compound & space group & functional & result \\
\hline
rhodium germanide (Rh$_2$Ge$_3$) & C2/m & r²SCAN & Rh 4d PDOS at E$_F$ (states/eV/Rh atom) 0.36; Ge 4s PDOS at E$_F$ (states/eV/Ge atom) 0.035; Ge 4p PDOS at E$_F$ (states/eV/Ge atom) 0.27 \\
magnesium manganese boride (MgMn$_2$B$_6$) & Immm & r²SCAN & Mn 3d PDOS at E$_F$ (states/eV/Mn atom) 0.78; B 2p PDOS at E$_F$ (states/eV/B atom) 0.14 \\
CaMg$_9$Zn$_2$ intermetallic & I4$_1$/amd & r²SCAN & Ca 3d PDOS at E$_F$ (states/eV/Ca atom) 0.58; Zn 3d PDOS at E$_F$ (states/eV/Zn atom) 0.003 \\
lanthanum hafnium nitride (LaHfN$_2$) & R-3m & r²SCAN & La 5d PDOS at E$_F$ (states/eV/La atom) 0.58; La 4f PDOS at E$_F$ (states/eV/La atom) 0.10; Hf 5d PDOS at E$_F$ (states/eV/Hf atom) 0.19; N 2p PDOS at E$_F$ (states/eV/N atom) 0.079 \\
ZrPd5Pt2 & Pbam & r²SCAN & Zr 4d PDOS at E$_F$ (states/eV/Zr atom) 0.22; Pd 4d PDOS at E$_F$ (states/eV/Pd atom) 0.61; Pt 5d PDOS at E$_F$ (states/eV/Pt atom) 0.82 \\
La2Ag3In & Fmmm & r²SCAN & La 5d PDOS at E$_F$ (states/eV/La atom) 1.15; La 4f PDOS at E$_F$ (states/eV/La atom) 0.14; Ag 4d PDOS at E$_F$ (states/eV/Ag atom) 0.054; In 5s PDOS at E$_F$ (states/eV/In atom) 0.037; In 5p PDOS at E$_F$ (states/eV/In atom) 0.83 \\
NdNi9Si2 & I41/amd & r²SCAN & Nd 5d PDOS at E$_F$ (states/eV/Nd atom) 0.28; Ni 3d PDOS at E$_F$ (states/eV/Ni atom) 0.62; Si 3p PDOS at E$_F$ (states/eV/Si atom) 0.17 \\
Zr3TiBi2 & Immm & r²SCAN & Zr 4d PDOS at E$_F$ (states/eV/Zr atom) 0.59; Ti 3d PDOS at E$_F$ (states/eV/Ti atom) 0.36; Bi 6s PDOS at E$_F$ (states/eV/Bi atom) 0.006; Bi 6p PDOS at E$_F$ (states/eV/Bi atom) 0.066 \\
BaCa2Ag & Immm & r²SCAN & Ba 5d PDOS at E$_F$ (states/eV/Ba atom) 1.23; Ca 3d PDOS at E$_F$ (states/eV/Ca atom) 0.68; Ag 4d PDOS at E$_F$ (states/eV/Ag atom) 0.031 \\
MgPd$_2$Ga$_2$ intermetallic & P4/mbm & r²SCAN & Pd 4d PDOS at E$_F$ (states/eV/Pd atom) 0.12; Ga 4s PDOS at E$_F$ (states/eV/Ga atom) 0.042; Ga 4p PDOS at E$_F$ (states/eV/Ga atom) 0.26 \\
Sr2MgAu & Amm2 & r²SCAN & Sr 4d PDOS at E$_F$ (states/eV/Sr atom) 0.75; Au 5d PDOS at E$_F$ (states/eV/Au atom) 0.038 \\
CaLa$_2$Ni$_2$ intermetallic & P4/mbm & r²SCAN & Ca 3d PDOS at E$_F$ (states/eV/Ca atom) 0.56; La 5d PDOS at E$_F$ (states/eV/La atom) 1.17; La 4f PDOS at E$_F$ (states/eV/La atom) 0.11; Ni 3d PDOS at E$_F$ (states/eV/Ni atom) 0.31 \\
Ba$_3$Pd intermetallic & Cmcm & r²SCAN+rVV10 & Ba 5d PDOS at E$_F$ (states/eV/Ba atom) 0.68; Pd 4d PDOS at E$_F$ (states/eV/Pd atom) 0.071 \\
SrPtAl intermetallic & P2$_1$3 & r²SCAN & Sr 4d PDOS at E$_F$ (states/eV/Sr atom) 0.34; Pt 5d PDOS at E$_F$ (states/eV/Pt atom) 0.14; Al 3p PDOS at E$_F$ (states/eV/Al atom) 0.54 \\
Sc$_2$NbPd$_9$ intermetallic & P4/mmm & r²SCAN & Sc 3d PDOS at E$_F$ (states/eV/Sc atom) 0.15; Nb 4d PDOS at E$_F$ (states/eV/Nb atom) 0.39; Pd 4d PDOS at E$_F$ (states/eV/Pd atom) 0.050 \\
bismuth indium tin telluride (BiInSn$_2$Te$_4$) & I-4m2 & r²SCAN+rVV10 & Bi 6s PDOS at E$_F$ (states/eV/Bi atom) 0.009; Bi 6p PDOS at E$_F$ (states/eV/Bi atom) 0.48; In 5s PDOS at E$_F$ (states/eV/In atom) 0.20; In 5p PDOS at E$_F$ (states/eV/In atom) 0.074; Sn 5s PDOS at E$_F$ (states/eV/Sn atom) 0.032; Sn 5p PDOS at E$_F$ (states/eV/Sn atom) 0.14 \\
Sm$_4$Mg$_3$Co$_2$ intermetallic & P2/m & r²SCAN & Sm 5d PDOS at E$_F$ (states/eV/Sm atom) 1.00; Co 3d PDOS at E$_F$ (states/eV/Co atom) 0.46 \\
Ba$_2$Ni$_5$Zn$_{12}$ intermetallic & R-3m & r²SCAN & Ba 5d PDOS at E$_F$ (states/eV/Ba atom) 0.94; Ni 3d PDOS at E$_F$ (states/eV/Ni atom) 0.74; Zn 3d PDOS at E$_F$ (states/eV/Zn atom) 0.010 \\
LaRhSb & P63/mmc & r²SCAN+rVV10 & La 5d PDOS at E$_F$ (states/eV/La atom) 0.62; La 4f PDOS at E$_F$ (states/eV/La atom) 0.12; Rh 4d PDOS at E$_F$ (states/eV/Rh atom) 1.50; Sb 5s PDOS at E$_F$ (states/eV/Sb atom) 0.018; Sb 5p PDOS at E$_F$ (states/eV/Sb atom) 0.98 \\
MoNiSi & Pnma & r²SCAN & Mo 4d PDOS at E$_F$ (states/eV/Mo atom) 0.98; Ni 3d PDOS at E$_F$ (states/eV/Ni atom) 0.50; Si 3p PDOS at E$_F$ (states/eV/Si atom) 0.098 \\
silver tin telluride (Ag$_3$SnTe$_2$) & C2/m & r²SCAN+rVV10 & Ag 4d PDOS at E$_F$ (states/eV/Ag atom) 0.008; Sn 5s PDOS at E$_F$ (states/eV/Sn atom) 0.012; Sn 5p PDOS at E$_F$ (states/eV/Sn atom) 0.11; Te 5s PDOS at E$_F$ (states/eV/Te atom) 0.016; Te 5p PDOS at E$_F$ (states/eV/Te atom) 0.058 \\
Sc$_6$In$_2$BO & Fm-3m & r²SCAN & Sc 3d PDOS at E$_F$ (states/eV/Sc atom) 0.63; In 5s PDOS at E$_F$ (states/eV/In atom) 0.001; In 5p PDOS at E$_F$ (states/eV/In atom) 0.012; B 2p PDOS at E$_F$ (states/eV/B atom) 0.029; O 2p PDOS at E$_F$ (states/eV/O atom) 0.014 \\
MgRhPt intermetallic & Imma & r²SCAN & Pt 5d PDOS at E$_F$ (states/eV/Pt atom) 0.42; Rh 4d PDOS at E$_F$ (states/eV/Rh atom) 0.79 \\
Sc2IrPdGa4 & Amm2 & r²SCAN & Sc 3d PDOS at E$_F$ (states/eV/Sc atom) 0.83; Ir 5d PDOS at E$_F$ (states/eV/Ir atom) 0.47; Pd 4d PDOS at E$_F$ (states/eV/Pd atom) 0.18; Ga 4s PDOS at E$_F$ (states/eV/Ga atom) 0.033; Ga 4p PDOS at E$_F$ (states/eV/Ga atom) 0.32 \\
Sc$_3$MgCu$_4$ intermetallic & R-3m & r²SCAN & Sc 3d PDOS at E$_F$ (states/eV/Sc atom) 0.81; Cu 3d PDOS at E$_F$ (states/eV/Cu atom) 0.093 \\
LaNiIr$_2$ intermetallic & R-3m & r²SCAN & La 5d PDOS at E$_F$ (states/eV/La atom) 0.20; La 4f PDOS at E$_F$ (states/eV/La atom) 0.049; Ni 3d PDOS at E$_F$ (states/eV/Ni atom) 0.59; Ir 5d PDOS at E$_F$ (states/eV/Ir atom) 0.78 \\
Nb2AuIn & I4/mmm & r²SCAN & Nb 4d PDOS at E$_F$ (states/eV/Nb atom) 1.05; Au 5d PDOS at E$_F$ (states/eV/Au atom) 0.15; In 5s PDOS at E$_F$ (states/eV/In atom) 0.023; In 5p PDOS at E$_F$ (states/eV/In atom) 0.23 \\
Ba$_3$CuZn$_3$ intermetallic & C2/m & r²SCAN & Ba 5d PDOS at E$_F$ (states/eV/Ba atom) 0.96; Cu 3d PDOS at E$_F$ (states/eV/Cu atom) 0.066; Zn 3d PDOS at E$_F$ (states/eV/Zn atom) 0.005 \\
Hf$_2$Co$_3$CuAl$_2$ intermetallic & P3m1 & r²SCAN & Hf 5d PDOS at E$_F$ (states/eV/Hf atom) 0.58; Co 3d PDOS at E$_F$ (states/eV/Co atom) 0.51; Cu 3d PDOS at E$_F$ (states/eV/Cu atom) 0.096; Al 3p PDOS at E$_F$ (states/eV/Al atom) 0.42 \\
Sr$_3$Ag$_4$Zn$_4$ intermetallic & Immm & r²SCAN & Sr 4d PDOS at E$_F$ (states/eV/Sr atom) 0.70; Ag 4d PDOS at E$_F$ (states/eV/Ag atom) 0.034; Zn 3d PDOS at E$_F$ (states/eV/Zn atom) 0.005 \\
calcium iridium bismuth nitride (Ca$_2$IrBiN) & P4/mmm & r²SCAN & Ca 3d PDOS at E$_F$ (states/eV/Ca atom) 0.16; Ir 5d PDOS at E$_F$ (states/eV/Ir atom) 0.71; Bi 6s PDOS at E$_F$ (states/eV/Bi atom) 0.019; Bi 6p PDOS at E$_F$ (states/eV/Bi atom) 0.79; N 2p PDOS at E$_F$ (states/eV/N atom) 0.25 \\
CaNiGeSi & Cmcm & r²SCAN & Ca 3d PDOS at E$_F$ (states/eV/Ca atom) 0.27; Ni 3d PDOS at E$_F$ (states/eV/Ni atom) 0.44; Ge 4s PDOS at E$_F$ (states/eV/Ge atom) 0.037; Ge 4p PDOS at E$_F$ (states/eV/Ge atom) 0.30; Si 3p PDOS at E$_F$ (states/eV/Si atom) 0.33 \\